Simulation summary

Q: What does r2SCAN meta-GGA give for ordered AgSn0.5Ge0.5S2 (120) (Pmn21) (outermost layer Sn, subsurface AgS2 and S)?
A: The outward shift δz of outer Sn atoms with respect to mid-slab is -0.10 angstrom.